Simulation summary

r2SCAN run on In-Zn-O in the amorphous phase (In:Zn at. ratio 1:2), O atom (bonded to 3 In and 1 Zn; to 2 In and 2 Zn without the defect; 3.05 Å from the defect) at an O vacancy holding one H (charge -1; as H on metal; the missing O was bonded to 4 Zn; nearest metals Zn at 1.6 Å, Zn at 1.6 Å, Zn at 1.8 Å, Zn at 2.1 Å and Zn at 3.3 Å) (remark: such values missed their lab check; a learned potential made the glass; it may ionize in a larger cell; metals trap two of the electrons, and in HSE06 such forms are almost never as stable as charge +1; the sign means little, as η is near 1) finished: quadrupole coupling C_Q of ¹⁷O = -1.09 MHz, field-gradient asymmetry η = 0.95
r2SCAN run on a-In–Ga–Zn–O with cation ratio In:Ga:Zn = 1:4:1, O atom (bonded to 1 In and 2 Ga; 3.73 Å from the defect) at interstitial H (charge +1; as a hydroxyl; nearest metals Ga at 2.4 Å, Ga at 2.6 Å, In at 2.6 Å, Zn at 2.8 Å and In at 3.3 Å) (remark: such values missed their lab check; a learned potential made the glass; includes a lasting rearrangement of the glass) finished: quadrupole coupling C_Q of ¹⁷O = 5.83 MHz, field-gradient asymmetry η = 0.30
r2SCAN run on a-In–Ga–Zn–O with cation ratio In:Ga:Zn = 2:1:3, O atom (bonded to 1 In, 1 Ga and 1 Zn; 3.03 Å from the defect) at an O vacancy (charge +2; the missing O was bonded to 1 In, 1 Ga and 2 Zn; nearest metals Zn at 2.2 Å, Ga at 2.3 Å, Zn at 2.4 Å, In at 2.6 Å and Zn at 3.4 Å) (remark: such values missed their lab check; a learned potential made the glass) finished: quadrupole coupling C_Q of ¹⁷O = 4.85 MHz, field-gradient asymmetry η = 0.71
LAK on r2SCAN geometries run on Ga-Zn-O in the amorphous phase (Ga:Zn at. ratio 1:1), O atom (bonded to 1 Ga and 3 Zn; 3.13 Å from the defect) at an O vacancy holding one H (charge +1; as H on metal; the missing O was bonded to 1 Ga and 3 Zn; nearest metals Zn at 1.9 Å, Zn at 1.9 Å, Ga at 2.0 Å, Zn at 2.4 Å and Zn at 3.7 Å) (remark: such values missed their lab check; a learned potential made the glass) finished: quadrupole coupling C_Q of ¹⁷O = 1.25 MHz
HSE06 on r2SCAN geometries run on amorphous Ga-Zn oxide (Ga:Zn = 1:5), O atom (bonded to 2 Ga and 1 Zn; 3.42 Å from the defect) at interstitial H (charge -1; as a hydroxyl; nearest metals Zn at 2.3 Å, Zn at 2.4 Å, Zn at 2.5 Å, Ga at 2.5 Å and Zn at 2.7 Å) (remark: such values missed their lab check; a learned potential made the glass; metals trap two of the electrons, and in HSE06 such forms are almost never as stable as charge +1; includes a lasting rearrangement of the glass) finished: quadrupole coupling C_Q of ¹⁷O = 5.96 MHz
HSE06 on r2SCAN geometries run on a-In–Ga–Zn–O with cation ratio In:Ga:Zn = 1:3:2, O atom (bonded to 1 In, 1 Ga and 1 Zn; 3.64 Å from the defect) at an O vacancy (charge +2; the missing O was bonded to 2 In and 1 Ga; nearest metals In at 2.2 Å, Ga at 2.8 Å, In at 3.0 Å, Zn at 3.2 Å and Ga at 3.3 Å) (remark: such values missed their lab check; a learned potential made the glass) finished: quadrupole coupling C_Q of ¹⁷O = 4.62 MHz
LAK on r2SCAN geometries run on amorphous In-Zn oxide (In:Zn = 5:1), O atom (bonded to 4 In; 2.88 Å from the defect) at an O vacancy holding two H (charge +2; as one H on metal and a hydroxyl; the missing O was bonded to 3 In; nearest metals In at 1.9 Å, In at 2.2 Å, In at 2.7 Å, In at 3.1 Å and In at 3.3 Å) (remark: such values missed their lab check; a learned potential made the glass; the sign means little, as η is near 1) finished: quadrupole coupling C_Q of ¹⁷O = -2.20 MHz
HSE06 on r2SCAN geometries run on In-Ga-O in the amorphous phase (In:Ga at. ratio 1:1), O atom (bonded to 2 In and 1 Ga; 3.48 Å from the defect) at an O vacancy with one H 2.6 Å away (charge -1; as H on metal; the missing O was bonded to 2 In and 1 Ga; the metals nearest to the vacant site are Ga at 1.6 Å, In at 1.9 Å, In at 2.0 Å, Ga at 3.6 Å and In at 3.7 Å) (remark: such values missed their lab check; a learned potential made the glass; metals trap two of the electrons, and in HSE06 such forms are almost never as stable as charge +1) finished: quadrupole coupling C_Q of ¹⁷O = 6.80 MHz
HSE06 on r2SCAN geometries run on a-In–Ga–Zn–O with cation ratio In:Ga:Zn = 3:2:1, O atom (bonded to 2 In, 1 Ga and 1 Zn; 3.40 Å from the defect) at interstitial H (charge -1; as H on metal; nearest metals Ga at 1.7 Å, Zn at 1.7 Å, Ga at 2.4 Å, In at 2.9 Å and In at 2.9 Å) (remark: such values missed their lab check; a learned potential made the glass; usually not the lowest form at this charge) finished: quadrupole coupling C_Q of ¹⁷O = -4.13 MHz
r2SCAN run on Ga-Zn-O in the amorphous phase (Ga:Zn at. ratio 2:1), O atom (bonded to 2 Ga and 1 Zn; 3.67 Å from the defect) at interstitial H (charge -1; as H on metal; nearest metals Ga at 1.5 Å, Ga at 2.6 Å, Ga at 2.8 Å, Ga at 3.1 Å and Zn at 3.1 Å) (remark: such values missed their lab check; a learned potential made the glass; usually not the lowest form at this charge; includes a lasting rearrangement of the glass) finished: quadrupole coupling C_Q of ¹⁷O = 5.63 MHz, field-gradient asymmetry η = 0.62
LAK on r2SCAN geometries run on a-In–Ga–Zn–O with cation ratio In:Ga:Zn = 4:1:1, O atom (bonded to 2 In and 1 Ga; 3.48 Å from the defect) at interstitial H (charge +1; as a hydroxyl; nearest metals Ga at 2.3 Å, Ga at 2.6 Å, In at 2.7 Å, Zn at 3.2 Å and In at 3.2 Å) (remark: such values missed their lab check; a learned potential made the glass) finished: quadrupole coupling C_Q of ¹⁷O = 5.36 MHz
HSE06 on r2SCAN geometries run on In-Ga-O in the amorphous phase (In:Ga at. ratio 1:5), O atom (bonded to 3 Ga at 1.83 to 2.00 Å), non-defective cell, melt-quench realization 6 (remark: such values missed their lab check; a learned potential made the glass) finished: quadrupole coupling C_Q of ¹⁷O = 6.17 MHz
HSE06 on r2SCAN geometries run on a-In–Ga–Zn–O with cation ratio In:Ga:Zn = 1:1:4, O atom (bonded to 1 In and 3 Zn; 3.91 Å from the defect) at an O vacancy (charge +2; the missing O was bonded to 1 Ga and 3 Zn; nearest metals Ga at 1.8 Å, Zn at 2.0 Å, Zn at 2.3 Å, Zn at 2.5 Å and Ga at 2.9 Å) (remark: such values missed their lab check; a learned potential made the glass) finished: quadrupole coupling C_Q of ¹⁷O = 2.43 MHz
LAK on r2SCAN geometries run on amorphous In-Ga oxide (In:Ga = 1:2), O atom (bonded to 3 Ga; 3.10 Å from the defect) at interstitial H (charge -1; as H on metal; nearest metals In at 1.8 Å, Ga at 2.3 Å, Ga at 2.5 Å, In at 3.0 Å and In at 3.1 Å) (remark: such values missed their lab check; a learned potential made the glass; usually not the lowest form at this charge) finished: quadrupole coupling C_Q of ¹⁷O = 4.08 MHz
LAK on r2SCAN geometries run on In-Zn-O in the amorphous phase (In:Zn at. ratio 1:3), O atom (bonded to 4 Zn; 2.14 Å from the defect) at interstitial H (charge -1; as H on metal; nearest metals Zn at 1.5 Å, Zn at 1.8 Å, Zn at 2.1 Å, Zn at 2.7 Å and Zn at 3.1 Å) (remark: such values missed their lab check; a learned potential made the glass; usually not the lowest form at this charge) finished: quadrupole coupling C_Q of ¹⁷O = -1.92 MHz
LAK on r2SCAN geometries run on a-In–Ga–Zn–O with cation ratio In:Ga:Zn = 3:1:2, O atom (bonded to 3 In and 1 Zn; 2.79 Å from the defect) at an O vacancy (charge 0; the missing O was bonded to 4 In; nearest metals In at 2.0 Å, In at 2.1 Å, In at 2.2 Å, In at 2.6 Å and Ga at 3.5 Å) (remark: such values missed their lab check; a learned potential made the glass; includes a lasting rearrangement of the glass) finished: quadrupole coupling C_Q of ¹⁷O = 2.98 MHz
HSE06 on r2SCAN geometries run on In-Zn-O in the amorphous phase (In:Zn at. ratio 2:1), O atom (bonded to 4 In; 3.62 Å from the defect) at an O vacancy holding two H (charge +2; as one H on metal and a hydroxyl; the missing O was bonded to 1 In and 2 Zn; nearest metals Zn at 1.7 Å, In at 2.1 Å, Zn at 2.5 Å, In at 3.4 Å and In at 3.5 Å) (remark: such values missed their lab check; a learned potential made the glass) finished: quadrupole coupling C_Q of ¹⁷O = 2.56 MHz
r2SCAN run on Ga-Zn-O in the amorphous phase (Ga:Zn at. ratio 5:1), O atom (of a hydroxyl; neighbours Ga at 1.99 Å (which has 5 O), Zn at 2.09 Å (5 O); H at 0.974 Å; 0.97 Å from the defect) at interstitial H (charge -1; as a hydroxyl; nearest metals Ga at 2.5 Å, Ga at 2.5 Å, Ga at 2.5 Å, Zn at 2.6 Å and Ga at 3.2 Å) (remark: such values missed their lab check; a learned potential made the glass; metals trap two of the electrons) finished: quadrupole coupling C_Q of ¹⁷O = -5.89 MHz, field-gradient asymmetry η = 0.72
r2SCAN run on InGaZnO₄ quenched into the amorphous state at 3 K ps⁻¹, O atom (bonded to 2 In and 1 Ga; to 3 In and 1 Ga without the defect; 2.63 Å from the defect) at an O vacancy (charge +2; the missing O was bonded to 2 In, 1 Ga and 1 Zn; nearest metals Zn at 2.3 Å, Ga at 2.3 Å, In at 2.4 Å, In at 2.4 Å and Zn at 3.7 Å) (remark: such values missed their lab check; a learned potential made the glass) finished: quadrupole coupling C_Q of ¹⁷O = 3.50 MHz, field-gradient asymmetry η = 0.07
HSE06 on r2SCAN geometries run on a-In–Ga–Zn–O with cation ratio In:Ga:Zn = 2:1:1, O atom (bonded to 3 In and 1 Ga; 2.61 Å from the defect) at an O vacancy holding one H (charge -1; as H on metal; the missing O was bonded to 3 In and 1 Zn; nearest metals In at 1.8 Å, In at 2.1 Å, Zn at 2.2 Å, In at 2.3 Å and Ga at 3.2 Å) (remark: such values missed their lab check; a learned potential made the glass; it may ionize in a larger cell; metals trap two of the electrons, and in HSE06 such forms are almost never as stable as charge +1) finished: quadrupole coupling C_Q of ¹⁷O = -2.02 MHz
r2SCAN run on amorphous Ga-Zn oxide (Ga:Zn = 1:2), O atom (bonded to 4 Zn; 3.93 Å from the defect) at an O vacancy (charge 0; the missing O was bonded to 4 Zn; nearest metals Zn at 1.7 Å, Zn at 1.8 Å, Zn at 2.0 Å, Zn at 3.1 Å and Zn at 3.3 Å) (remark: such values missed their lab check; a learned potential made the glass) finished: quadrupole coupling C_Q of ¹⁷O = 5.67 MHz, field-gradient asymmetry η = 0.32
r2SCAN run on a-In–Ga–Zn–O with cation ratio In:Ga:Zn = 2:3:1, O atom (bonded to 2 In and 1 Ga; 2.55 Å from the defect) at an O vacancy (charge 0; the missing O was bonded to 3 In and 1 Ga; nearest metals In at 1.7 Å, In at 2.3 Å, Ga at 2.5 Å, Ga at 2.8 Å and In at 2.8 Å) (remark: such values missed their lab check; a learned potential made the glass) finished: quadrupole coupling C_Q of ¹⁷O = 4.61 MHz, field-gradient asymmetry η = 0.55
HSE06 on r2SCAN geometries run on a-In–Ga–Zn–O with cation ratio In:Ga:Zn = 4:2:3, O atom (bonded to 1 In and 2 Zn; to 2 In and 2 Zn without the defect; 2.51 Å from the defect) at an O vacancy with one H 2.7 Å away (charge -1; as H on metal; the missing O was bonded to 1 In, 1 Ga and 1 Zn; the metals nearest to the vacant site are Zn at 1.8 Å, In at 1.8 Å, In at 2.8 Å, In at 2.9 Å and Ga at 3.1 Å) (remark: such values missed their lab check; a learned potential made the glass; metals trap two of the electrons, and in HSE06 such forms are almost never as stable as charge +1) finished: quadrupole coupling C_Q of ¹⁷O = -3.49 MHz
HSE06 on r2SCAN geometries run on a-In–Ga–Zn–O with cation ratio In:Ga:Zn = 2:1:2, O atom (bonded to 1 In, 1 Ga and 2 Zn at 1.95 to 2.18 Å), non-defective cell, melt-quench realization 7 (remark: such values missed their lab check; a learned potential made the glass) finished: quadrupole coupling C_Q of ¹⁷O = 2.54 MHz
r2SCAN run on a-In–Ga–Zn–O with cation ratio In:Ga:Zn = 1:3:6, O atom (bonded to 1 In, 1 Ga and 1 Zn at 1.83 to 2.06 Å), non-defective cell, melt-quench realization 5 (remark: such values missed their lab check; a learned potential made the glass) finished: quadrupole coupling C_Q of ¹⁷O = 3.38 MHz, field-gradient asymmetry η = 0.02
LAK on r2SCAN geometries run on amorphous In2O3, O atom (bonded to 4 In; 3.59 Å from the defect) at an O vacancy holding two H (charge +2; as one H on metal and a hydroxyl; the missing O was bonded to 4 In; nearest metals In at 2.0 Å, In at 2.3 Å, In at 2.4 Å, In at 2.9 Å and In at 4.0 Å) (remark: such values missed their lab check; a learned potential made the glass) finished: quadrupole coupling C_Q of ¹⁷O = 2.11 MHz
r2SCAN run on In-Ga-O in the amorphous phase (In:Ga at. ratio 2:1), O atom (bonded to 2 In and 2 Ga at 1.92 to 2.52 Å), non-defective cell, melt-quench realization 6 (remark: such values missed their lab check; a learned potential made the glass) finished: quadrupole coupling C_Q of ¹⁷O = 2.99 MHz, field-gradient asymmetry η = 0.85
HSE06 on r2SCAN geometries run on In-Zn-O in the amorphous phase (In:Zn at. ratio 1:1), O atom (bonded to 2 In and 2 Zn at 1.98 to 2.39 Å), non-defective cell, melt-quench realization 6 (remark: such values missed their lab check; a learned potential made the glass) finished: quadrupole coupling C_Q of ¹⁷O = -2.11 MHz
r2SCAN run on In-Zn-O in the amorphous phase (In:Zn at. ratio 1:5), O atom (bonded to 1 In and 3 Zn; 2.57 Å from the defect) at interstitial H (charge +1; as a hydroxyl; nearest metals Zn at 2.4 Å, Zn at 2.6 Å, Zn at 2.6 Å, Zn at 2.8 Å and Zn at 2.9 Å) (remark: such values missed their lab check; a learned potential made the glass; includes a lasting rearrangement of the glass) finished: quadrupole coupling C_Q of ¹⁷O = 2.22 MHz, field-gradient asymmetry η = 0.55
LAK on r2SCAN geometries run on In-Ga-O in the amorphous phase (In:Ga at. ratio 3:1), O atom (bonded to 3 In and 1 Ga; 2.90 Å from the defect) (the higher in coupling of 2 such) at an O vacancy (charge 0; the missing O was bonded to 3 In and 1 Ga; nearest metals Ga at 1.6 Å, In at 2.0 Å, In at 2.3 Å, In at 2.7 Å and Ga at 3.4 Å) (remark: such values missed their lab check; a learned potential made the glass; it may ionize in a larger cell) finished: quadrupole coupling C_Q of ¹⁷O = 1.88 MHz